First-principles data

Calculations on orthorhombic Na3PO4 (space group Pnma) with r2SCAN yield a heat of formation of -2.34 eV atom⁻¹. In experiments on Na3PO4 (tetragonal, P-421c), the formation enthalpy is -1917 kJ/mol (298 K). With PBE0, we obtain for orthorhombic Cs3AsO4 (space group Imm2) a heat of formation of -1.70 eV atom⁻¹. Experimentally, Cs3AsO4 (phase not stated) has a formation enthalpy of -1668.5 kJ/mol, or -2.1616 eV/atom (298.15 K). With r2SCAN+rVV10, we obtain for triclinic Rb2BiInBr6 (space group P-1) a heat of formation of -1.28 eV atom⁻¹. With r2SCAN+rVV10, we obtain for orthorhombic Rb2Ba4O (space group C222) a heat of formation of -0.77 eV atom⁻¹. Calculations on orthorhombic Au2BiP2 (space group Cmcm) with r2SCAN yield a heat of formation of -0.13 eV atom⁻¹. With r2SCAN, we obtain for tetragonal Ga5Si11As4 (space group P-4m2) a heat of formation of -0.15 eV atom⁻¹. With r2SCAN, we obtain for tetragonal ThRuSn (space group P4/nmm) a heat of formation of -0.59 eV atom⁻¹. Calculations on hexagonal NaZnAl3As4 (space group P63mc) with r2SCAN yield a heat of formation of -0.49 eV atom⁻¹. Calculations on monoclinic KTh2Nb3O12 (space group C2/c) with r2SCAN yield a heat of formation of -3.29 eV atom⁻¹. With PBE, we obtain for tetragonal Y2Zn2In (space group P4/mbm) a heat of formation of -0.45 eV atom⁻¹. With r2SCAN+rVV10, we obtain for cubic LiCaSb (space group F-43m) a heat of formation of -0.98 eV atom⁻¹. Calculations on cubic LiRhInAl (space group F-43m) with r2SCAN yield a heat of formation of -0.57 eV atom⁻¹. With r2SCAN+rVV10, we obtain for NbP (space group I41md) a heat of formation of -1.13 eV atom⁻¹. Calculations on hexagonal Th5SiSb3 (space group P63/mcm) with r2SCAN+rVV10 yield a heat of formation of -0.96 eV atom⁻¹. With r2SCAN+rVV10, we obtain for Cs2TiGe3O9 (space group P63/m) a heat of formation of -2.28 eV atom⁻¹. Calculations on tetragonal ReCoSi (space group P4/nmm) with r2SCAN yield a heat of formation of -0.12 eV atom⁻¹.